| compound | case | theory | remark | min. Hf-O bond distance [Å] | distance from Hf to its farthest bonded O neighbor [Å] |
|---|---|---|---|---|---|
| bare monoclinic HfO2(001) | surface Hf atom (bonded to 6 O; 0.9 Å below the adsorbate-free surface's top heavy atom) beside reacted BF3 (split into BF2 (on Hf and O) and F (on Hf)), coverage 0.95 per nm² | r²SCAN+rVV10 | the surface is metastable, as it has a lower form; other products may be lower | 1.96 | 2.28 |